Simulation summary

alpha-GaN, oxygen–phosphorus complex (O_N–P_N), charge +1, atom: Ga with 2 N at 1.91 Å, 1 O at 2.02 Å and 1 P at 2.20 Å, 2.0 Å from the defect by PBEsol ΔSCF on r²SCAN geometries (remark: such values missed their lab check, which had only other elements) → Ga 2p core-level binding energy shift from the defect-free crystal 0.72 eV
zinc-blende GaAs [F-43m, No. 216], silicon–vacancy complex (Si_Ga–Va_As), charge 0, atom: Ga with 3 As at 2.51 to 2.66 Å and 1 Ga at 2.77 Å, 2.0 Å from the defect by PBEsol ΔSCF on r²SCAN geometries (remark: such values missed their lab check, which had only other elements; one k-point can split like atoms by about 0.3 eV) → Ga 2p core-level binding energy shift from the defect-free crystal -0.23 eV
amorphous In-Ga-Zn-O (In:Ga:Zn = 2:1:1), Ga atom (with a share of the trapped electrons; neighbours O at 1.89, 1.93, 2.01 and 2.31 Å; nearest metal Zn at 2.73 Å; 1.78 Å from the defect) at an O vacancy (charge 0; the missing O was bonded to 1 In, 1 Ga and 2 Zn; nearest metals In at 1.5 Å, Ga at 1.8 Å, Zn at 1.8 Å, Zn at 2.8 Å and Ga at 3.7 Å) by r²SCAN ΔSCF (remark: not checked against measurements; a learned potential made the glass) → ΔEB(Ga 2p) with respect to the pristine-film Ga average -0.05 eV
amorphous In-Ga-Zn-O (In:Ga:Zn = 1:2:1), Ga atom (with a share of the trapped electrons; neighbours O at 1.83, 1.90 and 1.91 Å; nearest metal In at 2.64 Å; 2.0 Å from the defect) at an O vacancy (charge 0; the missing O was bonded to 3 In and 1 Ga; nearest metals In at 1.3 Å, Ga at 2.0 Å, In at 2.4 Å, In at 2.5 Å and Zn at 3.1 Å) by HSE06 ΔSCF on r²SCAN geometries (remark: not checked against measurements; a learned potential made the glass) → ΔEB(Ga 2p) with respect to the pristine-film Ga average -0.11 eV
amorphous ternary oxide containing indium and gallium in a mole ratio of 1 to 1, Ga atom (neighbours O at 1.80, 1.86 and 1.89 Å; H at 1.63 Å; nearest metal Ga at 2.83 Å; 1.63 Å from the defect) at an O vacancy holding two H (charge 0; as two H on metals; the missing O was bonded to 1 In and 2 Ga; nearest metals Ga at 1.9 Å, Ga at 2.0 Å, In at 2.2 Å, In at 3.2 Å and Ga at 3.2 Å) by r²SCAN ΔSCF (remark: not checked against measurements; a learned potential made the glass) → ΔEB(Ga 2p) with respect to the pristine-film Ga average -0.06 eV
amorphous In-Ga-Zn oxide (In:Ga:Zn = 4:2:3), Ga atom (with a share of the trapped electrons; neighbours O at 1.89, 1.91 and 1.91 Å; nearest metal Zn at 2.71 Å; 1.69 Å from the defect) at an O vacancy (charge 0; the missing O was bonded to 1 In, 1 Ga and 2 Zn; nearest metals Ga at 1.7 Å, Zn at 1.9 Å, Zn at 2.0 Å, In at 2.9 Å and Ga at 3.2 Å) by LAK ΔSCF on r²SCAN geometries (remark: not checked against measurements; a learned potential made the glass) → ΔEB(Ga 2p) with respect to the pristine-film Ga average -0.13 eV
amorphous In-Ga-Zn-O (In:Ga:Zn = 5:1:6), Ga atom (neighbours O at 1.83, 1.83, 1.85 and 1.91 Å; nearest metal Zn at 3.12 Å), defect-free, quenched sample 1 by HSE06 ΔSCF on r²SCAN geometries (remark: not checked against measurements; a learned potential made the glass) → ΔEB(Ga 2p) with respect to the pristine-film Ga average -0.13 eV
low-density amorphous InGaZnO4 (4.75 g/cm³), random atom, defect-free by r²SCAN ΔSCF (remark: not checked against measurements; a learned potential made the glass) → mean Ga 2p core-level binding-energy shift over 16 sites (relative to the Ga mean in the defect-free film) -0.18 eV, Ga 2p chemical shift with respect to the average Ga 2p binding energy in the defect-free film, lowest of 16 sites -0.65 eV, Ga 2p core-level shift (CLS) from the mean Ga 2p BE of the defect-free film, maximum across 16 sites 0.31 eV, intersite spread in the chemical shift of the Ga 2p photoelectron binding energy (1σ, 16 sites) 0.26 eV, mean In 3d core-level binding-energy shift over 16 sites (relative to the In mean in the defect-free film) -0.10 eV, In 3d chemical shift with respect to the average In 3d binding energy in the defect-free film, lowest of 16 sites -0.51 eV
amorphous In-Ga-Zn-O (In:Ga:Zn = 1:3:6), Ga atom (neighbours O at 1.79, 1.83, 1.84 and 1.91 Å; nearest metal Ga at 3.03 Å), defect-free, quenched sample 3 by HSE06 ΔSCF on r²SCAN geometries (remark: not checked against measurements; a learned potential made the glass) → ΔEB(Ga 2p) with respect to the pristine-film Ga average -0.12 eV
beta-Ga2O3 [C2/m], N on O's site next to a vacancy of O, charge +1, on the Ga site with 4 O at 1.84 to 1.87 Å, the O site with 4 Ga at 1.87 to 2.08 Å and the O site with 4 Ga at 1.87 to 2.08 Å, atom: Ga with 4 O at 1.87 to 2.17 Å and 1 N at 1.94 Å, 1.9 Å from the defect by HSE06 ΔSCF on r²SCAN geometries (remark: such values missed their lab check, which had only other elements) → Ga 2p binding energy shift with respect to the corresponding site in the pristine bulk 0.19 eV, Ga 2p BE shift referenced to the mean over Ga sites in the pristine host 0.15 eV
amorphous In-Ga oxide (In:Ga = 3:1), Ga atom (neighbours O at 1.84, 1.85 and 1.89 Å; H at 1.59 Å; nearest metal In at 2.99 Å; 1.59 Å from the defect) at an O vacancy holding one H (charge +1; as H on metal; the missing O was bonded to 3 In and 1 Ga; nearest metals Ga at 1.8 Å, In at 2.3 Å, In at 2.4 Å, In at 2.8 Å and In at 3.7 Å) by LAK ΔSCF on r²SCAN geometries (remark: not checked against measurements; a learned potential made the glass; without the cell's charged background, about 0.2 eV higher per unit of positive charge) → ΔEB(Ga 2p) with respect to the pristine-film Ga average 0.31 eV
amorphous In-Ga-Zn-O (In:Ga:Zn = 1:1:4), nearest metal to an H on metal at an O vacancy holding one H (charge +1) by LAK ΔSCF on r²SCAN geometries (remark: not checked against measurements; a learned potential made the glass; without the cell's charged background, about 0.2 eV higher per unit of positive charge; some sites include a lasting rearrangement of the glass) → Ga 2p XPS binding-energy shift from the element's average in the defect-free film (mean over 5 Ga-occupied sites) 0.31 eV, lowest Ga 2p binding energy shift among 5 Ga sites with respect to the Ga average in the defect-free film 0.05 eV, Ga 2p core-level binding energy shift relative to the Ga average in the defect-free film (maximum over 5 sites where the atom is Ga) 0.59 eV, Zn 2p XPS binding-energy shift from the element's average in the defect-free film (mean over 6 Zn-occupied sites) 0.33 eV, lowest Zn 2p binding energy shift among 6 Zn sites with respect to the Zn average in the defect-free film 0.09 eV, Zn 2p core-level binding energy shift relative to the Zn average in the defect-free film (maximum over 6 sites where the atom is Zn) 0.62 eV
amorphous In-Ga-Zn oxide (In:Ga:Zn = 2:1:2), Ga atom (neighbours O at 1.84, 1.87 and 1.87 Å; H at 1.57 Å; nearest metal In at 3.01 Å; 1.57 Å from the defect) at an O vacancy holding one H (charge +1; as H on metal; the missing O was bonded to 2 Ga and 1 Zn; nearest metals Ga at 1.8 Å, Zn at 2.1 Å, Ga at 2.3 Å, Zn at 2.9 Å and In at 3.2 Å) by HSE06 ΔSCF on r²SCAN geometries (remark: not checked against measurements; a learned potential made the glass; without the cell's charged background, about 0.2 eV higher per unit of positive charge) → ΔEB(Ga 2p) with respect to the pristine-film Ga average 0.14 eV
amorphous In-Ga-Zn oxide (In:Ga:Zn = 2:2:1), Ga atom (neighbours O at 1.86, 1.87 and 1.88 Å; H at 1.57 Å; nearest metal Zn at 3.14 Å; 1.57 Å from the defect) at interstitial H (charge -1; as H on metal; nearest metals Ga at 1.6 Å, Ga at 2.4 Å, Zn at 2.5 Å, Zn at 3.0 Å and In at 3.5 Å) by LAK ΔSCF on r²SCAN geometries (remark: not checked against measurements; a learned potential made the glass; usually not the lowest form at this charge; includes a lasting rearrangement of the glass; without the cell's charged background, about 0.2 eV higher per unit of positive charge) → ΔEB(Ga 2p) with respect to the pristine-film Ga average 0.31 eV
amorphous ternary oxide containing gallium and zinc in a mole ratio of 2 to 1, Ga atom (with a share of the trapped electrons; neighbours O at 1.87, 1.87 and 1.98 Å; nearest metal Ga at 2.60 Å; 1.51 Å from the defect) at an O vacancy (charge 0; the missing O was bonded to 2 Ga and 1 Zn; nearest metals Ga at 1.5 Å, Ga at 1.7 Å, Zn at 2.2 Å, Ga at 3.2 Å and Ga at 3.3 Å) by LAK ΔSCF on r²SCAN geometries (remark: not checked against measurements; a learned potential made the glass) → ΔEB(Ga 2p) with respect to the pristine-film Ga average -0.35 eV
amorphous In-Ga-Zn-O (In:Ga:Zn = 1:3:2), Ga atom (neighbours O at 1.81, 1.82 and 1.87 Å; H at 1.65 Å; nearest metal Ga at 2.81 Å; 1.65 Å from the defect) at an O vacancy holding one H (charge +1; as H on metal; the missing O was bonded to 3 Ga; nearest metals Ga at 1.7 Å, Ga at 2.0 Å, Ga at 2.2 Å, Ga at 3.5 Å and Ga at 3.5 Å) by r²SCAN ΔSCF (remark: not checked against measurements; a learned potential made the glass; without the cell's charged background, about 0.2 eV higher per unit of positive charge) → ΔEB(Ga 2p) with respect to the pristine-film Ga average 0.23 eV
amorphous In-Ga-Zn oxide (In:Ga:Zn = 1:4:1), Ga atom (neighbours O at 1.83, 1.86, 1.88 and 1.91 Å; nearest metal Ga at 2.99 Å; 3.99 Å from the defect) at an O vacancy (charge +2; the missing O was bonded to 1 In and 2 Ga; nearest metals Ga at 2.6 Å, In at 2.7 Å, Ga at 3.1 Å, Ga at 3.3 Å and Zn at 3.4 Å) by LAK ΔSCF on r²SCAN geometries (remark: not checked against measurements; a learned potential made the glass; includes a lasting rearrangement of the glass; without the cell's charged background, about 0.2 eV higher per unit of positive charge) → ΔEB(Ga 2p) with respect to the pristine-film Ga average 0.39 eV
SiO2/GaN(1-100) stack, Ga atom (bonded to 1 H at 1.52 Å and 3 N at 1.97 to 1.99 Å; 0.7 Å into the GaN from the interface) in a stack by PBEsol ΔSCF on HSE06 geometries (remark: atoms' shifts narrowly missed their lab check; one small model of the interface) → Ga 2p chemical shift from the average binding energy in the bulk-like region of the GaN -0.35 eV, Ga 2p XPS shift (initial-state part, referenced to the average peak position inside the GaN) -0.43 eV, final-state screening component of the Ga 2p XPS shift from the mean line in the bulk-like region of the GaN 0.08 eV
amorphous Ga-Zn oxide (Ga:Zn = 5:1), Ga atom (neighbours O at 1.88, 1.93, 1.93 and 2.14 Å; H at 1.55 Å; nearest metal Ga at 2.88 Å; 1.55 Å from the defect) at an O vacancy holding one H (charge -1; as H on metal; the missing O was bonded to 3 Ga; nearest metals Ga at 1.6 Å, Ga at 1.8 Å, Ga at 2.1 Å, Ga at 3.4 Å and Ga at 3.4 Å) by HSE06 ΔSCF on r²SCAN geometries (remark: not checked against measurements; a learned potential made the glass; metals trap two of the electrons, and in HSE06 such forms are almost never as stable as charge +1; without the cell's charged background, about 0.2 eV higher per unit of positive charge) → ΔEB(Ga 2p) with respect to the pristine-film Ga average -0.82 eV
amorphous In-Ga-Zn oxide (In:Ga:Zn = 1:1:2), Ga atom (with a share of the trapped electrons; neighbours O at 1.84, 1.89 and 1.98 Å; nearest metal Zn at 2.45 Å; 2.1 Å from the defect) at an O vacancy (charge 0; the missing O was bonded to 1 In, 1 Ga and 2 Zn; nearest metals Zn at 1.8 Å, Ga at 2.1 Å, In at 2.5 Å, Zn at 2.6 Å and Zn at 2.9 Å) by r²SCAN ΔSCF (remark: not checked against measurements; a learned potential made the glass) → ΔEB(Ga 2p) with respect to the pristine-film Ga average -0.78 eV
Al2O3 on cation-terminated In0.5Ga0.5As(001), Ga atom (bonded to 4 As at 2.47 to 2.48 Å; 9.3 Å into the In0.5Ga0.5As from the interface) in a stack by r²SCAN ΔSCF on HSE06 geometries (remark: atoms' shifts narrowly missed their lab check; one small model of the interface; the alloy is an ordered stand-in) → Ga 2p chemical shift from the average binding energy in the bulk-like region of the In0.5Ga0.5As 0.00 eV
amorphous SiO2 on the (-201) surface of β-Ga2O3, Ga atom (bonded to 5 O at 1.82 to 2.16 Å; 0.4 Å into the β-Ga2O3 from the interface) in a stack by r²SCAN ΔSCF on HSE06 geometries (remark: atoms' shifts narrowly missed their lab check; one small model of the interface) → Ga 2p binding energy shift with respect to the average peak position within the β-Ga2O3 -0.48 eV
amorphous InGaZnO4 capped with amorphous Al2O3, Ga atom (bonded to 4 O at 1.76 to 1.92 Å; 5.9 Å from the defect's centre; 2.2 Å into the amorphous InGaZnO4 from the interface) at C on O's site with added H (charge +4; spin moment 1 μB; 0.4 Å into the amorphous InGaZnO4 from the interface) in a stack by r²SCAN ΔSCF on HSE06 geometries (remark: atoms' shifts narrowly missed their lab check; one small model of the interface; the mean of any spin-split line; includes a wider rearrangement of the stack; atoms move off their sites; a lower structure may be missing) → Ga 2p core-level shift (CLS) referenced to the same atom in the defect-free cell 0.52 eV
CuAu-I ordered GaInAs2, arsenic self-interstitial, In and Ga in alternate (001) planes (the real alloy is mostly random), charge +1, atom: Ga with 3 As at 2.33 to 2.39 Å, part of the defect by HSE06 ΔSCF on r²SCAN geometries (remark: such values missed their lab check, which had only other elements; one k-point can split like atoms by about 0.3 eV) → Ga 2p core-level binding energy shift from the defect-free crystal 0.47 eV